Calculated properties

According to r2SCAN+rVV10, Al-doped polar orthorhombic Hf0.25Zr0.75O2 (Pca2₁) with Al on 6.25% of cation sites and charge-compensating vacancies on 1.56% of O sites (no applied stress, one SQS realization with cell contents Zr23Hf7Al2O63) (remark: not checked against measurements) has a K_VRH of 200 GPa and a Hill shear modulus, G_H of 88 GPa.
According to rev-vdW-DF2 on r2SCAN+rVV10 geometries, the reaction Si-O + NH3 → Si-NH2 + H-O of one molecule with one Si-O bond in TiSi2O6 (amorphous) (a single typical 1.61 Å bond between the attacked Si (bound to 4 O) and the leaving O (bound to 2 Si, bond angle 134°)) (remark: not checked against measurements; a learned potential made the glass; other bonds change too; the search is unsure in glasses with a metal; counted from a lower form of the glass) has an initial-state energy (molecule next to the bond) referenced to the free gas and the bare glass of -0.83 eV.
According to ωB97M-V/SMD//B3LYP-D4 with 12 explicit outer waters, [Rh(H2O)6]³⁺ + C3H3N2⁻ ⇌ [Rh(C3H4N2)(OH)(H2O)4]²⁺ + H2O in water (ligand, in any protonation state: pyrazole) (remark: this method missed its lab check; the method's mean absolute error on like measurements is 2.5 log units) has a log K for binding at 25 °C of 19.9 and a ΔG° of reaction at 25 °C of -113.8 kJ/mol.
According to rev-vdW-DF2, a bilayer of H-MoSTe (S-Mo-Te from the bottom) sliding from AbA BcB to AbA CaC stacking (stacking listed bottom to top, anions in uppercase) (remark: not checked against measurements) has a unit-cell parameter frozen at the single-layer value of 3.342 angstrom.
According to DFT-r2SCAN, phosphorus vacancy in the vicinity of the interface between a pseudomorphic In0.5Ga0.5P layer and GaAs(001) (3.5 Å deep in In0.5Ga0.5P from interface 1, site coordinated by 2 Ga and 2 In) (remark: one site in one model; shallow levels aren't counted) has an energetically favoured charge state with E_F at the top of the GaAs valence band of 1 e and a q(E_F = E_CBM), GaAs of -1 e.
At the DFT-HSE06 level, a pair made of a lithium interstitial and substitutional nitrogen on the oxygen site in monoclinic gallium(III) oxide (charge +1, spin 1/2, on the O site with 3 Ga at a mean 1.87 Å, about C1 symmetry, nucleus: O with 3 Ga at 1.84 to 1.96 Å, 2.69 Å from the atom with the most spin) shows an atomic p spin population ρ_p (PAW sphere) of 0.042 electrons.
At the DFT-r2SCAN level, an O atom (bonded to 3 In and 1 Zn; 2.91 Å from the defect) at an O vacancy holding one H (charge +1; as H on metal; the missing O was bonded to 2 In and 1 Zn; nearest metals Zn at 1.9 Å, In at 2.2 Å, In at 2.6 Å, Zn at 2.7 Å and In at 3.3 Å) in amorphous In-Zn oxide (In:Zn = 5:1) (remark: not checked against measurements; a learned potential made the glass; includes a lasting rearrangement of the glass; without the cell's charged background, about 0.2 eV higher per unit of positive charge; with the core hole its sign may differ) shows an O 1s binding energy shift in the initial-state approximation, relative to the O mean in the pristine film of -0.18 eV and an O 1s binding energy shift in the initial-state approximation, relative to the same atom without the defect of -0.01 eV.
At the DFT-r2SCAN level, heavily S-doped GaAlAs2 (P-4m2) with 1.56% substitution on the As sublattice (3.4×10²⁰ cm⁻³) (chemically ordered alloy, periodic neutral impurities, r2SCAN lattice of the undoped host, spin-orbit coupling neglected) (remark: not checked against measurements) shows a carrier group velocity at the Fermi surface divided by that of the pristine host band, corrected for the array's zone folding of 0.99, a Bloch character of the unfolded band at the Fermi energy of 81 %, a site-projected band weight on S (Fermi surface) of 3.8 % and a projected weight of the undoped band on the atom to be replaced, at the Fermi surface of 0.6 %.
At the r2SCAN ΔSCF on r2SCAN+rVV10 geometries level, a C atom (bonded to H, O and 2 C; C-O 1.43 Å, C-C 1.51 to 1.52 Å; one of 3 alike) of intact adsorbed Hf(OiPr)4 on clean Ru(0001) (at a coverage of 0.63/nm²) (remark: its lab check passed, but had no case like this) shows a C 1s binding energy (referenced to the Fermi level, calibrated to one measured line) of 286.28 eV.
According to PBEsol + non-self-consistent spin-orbit coupling on rescaled r2SCAN geometries, a free-standing 1.15 nm diameter [100] nanowire of PtAl2 [Fm-3m] (36 atoms per repeat, as Al24Pt12, 300 K, current along the wire) (remark: not checked against measurements; partly reconstructed from the ideal cut) has a conductance in the ballistic limit (Fermi energy shifted by -0.2 eV) of 5.65 G₀, a conductance in the ballistic limit (Fermi energy shifted by -0.1 eV) of 4.41 G₀, a conductance in the ballistic limit (Fermi energy shifted by +0.1 eV) of 5.12 G₀ and a conductance in the ballistic limit (Fermi energy shifted by +0.2 eV) of 5.56 G₀.
At the DFT-r2SCAN level, W interstitial in hydrogenated amorphous silicon carbonitride (a-SiCN:H, 21 at.% H) (charge +2 e, most stable site in each amorphous cell, cell-averaged) (remark: this method missed its lab check; the glass is a bond-switching model; the guest binds to a flaw of the glass in some cells) shows a separation of the tungsten atom from its closest neighbor of 1.69 angstrom.
At the level of a mean-field microkinetic model on optB88-vdW//rev-vdW-DF2 (worse than guessing on published processes), thermal ALD of HfSi on Si-terminated HfSi(210) (axes b < c < a) from Hf(CH3O)(MeCp)2(CH3), then SiH2I2 (doses: 10 Pa for 2 s then 100 Pa for 10 s, with 5 s purges) (remark: this model missed its lab check; the model has no sink for the precursor's carbon, so any that stays limits growth; no growth of HfSi, with solid SiC favoured; that may be false, as this functional puts deposition too far uphill) shows a net number of Hf atoms deposited per unit area per cycle at 100 °C of 0.00 atoms/nm², a net number of Si atoms deposited per unit area per cycle at 100 °C of 0.00 atoms/nm², a net number of Hf atoms deposited per unit area per cycle at 200 °C of 0.00 atoms/nm², a net number of Si atoms deposited per unit area per cycle at 200 °C of 0.00 atoms/nm², a net number of Hf atoms deposited per unit area per cycle at 300 °C of 0.00 atoms/nm² and a net number of Si atoms deposited per unit area per cycle at 300 °C of 0.00 atoms/nm².
According to DFT-HSE06, a pair made of a vacancy on the boron sublattice and substitutional sulfur on the nitrogen site in cubic boron nitride (charge +1, spin 1/2, about Cs symmetry, nucleus: B with 4 N at 1.53 to 1.56 Å, 1.53 Å from the atom with the most spin, mean of 2 alike) (remark: may be spin-contaminated) has a ¹¹B nuclear quadrupole coupling eQV_zz/h of -0.18 MHz, a net spin within the atom's Voronoi cell of -0.007 electrons, a l = 0 projected spin population in the atom's PAW sphere of -0.004 electrons and an atomic p spin population ρ_p (PAW sphere) of -0.012 electrons.
At the RPBE level, Ag at the coincidence-site interface formed by Ru(0001) and WC-structure TaN(0001) with Ta termination (solute coverage 1 atom per 1.01 nm², 16:13 coincidence cell, 13.9° rotation, TaN strained 2.2% and 2.2%) (remark: the same calculation in r2SCAN missed its lab check; an idealized interface, with no sites tried inside the TaN; the conductor would break within itself first) shows a Rice-Wang change in work of separation per solute atom, solute on the TaN fracture surface (negative if embrittling) of -2.03 eV.
At the HSE06 on r2SCAN geometries level, substitutional N on the P site at the P-core 30° Shockley partial in indium(III) phosphide [F-43m, No. 216] (Burgers vector 1/6⟨112⟩, line along ⟨110⟩, glide plane (111), core structure: glide set, with its core atoms paired along the line, one defect per 16.7 Å of line) (remark: not checked against measurements) shows a ground-state charge of the core-segregated defect with E_F at the middle of the band gap of 0.00 e and a ground-state charge of the defect in bulk material away from the dislocation, E_F at the middle of the band gap of 0.00 e.
At the DFT-r2SCAN level, substitutional lanthanum on the titanium site in Ti2AlN [P6_3/mmc, No. 194] (remark: not checked against measurements) shows a heat of solution of lanthanum (references: bulk La and bulk Ti) of 3.65 eV.